Computed values

Zr2MoB6 (P6/mmm) by PBEsol -> resistivity at 300 K 24.9 μΩ cm